## tetragonal Co2CuIn2 (I4/mmm)
DFT-PBEsol results
ρ: 9.348 g/cm3
average nearest-neighbor distance: 2.607 Å
a-axis lattice constant: 2.974 Å
length of lattice vector c: 16.52 Å
mean distance between the cobalt site and the 12 closest atoms: 2.693 Å

## trigonal As3BiCa3Mg6Sb2 (P31m)
sX-LDA results
m_e*: 0.13 m0

## rhombohedral zinc metatitanate (ZnTiO3) (R-3), R-3 ordered phase, 38% dissimilar pairs
MS-PBEl results
remark: doubtful: it includes the strain energy of another functional's geometry
energy difference ΔE with respect to the R-3 arrangement having 25% dissimilar-atom pairs: 32.83 meV atom⁻¹

## phenanthrene (C14H10), at p = 1 GPa
HSE06+D3(BJ) results
calculated energy band gap: 3.52 eV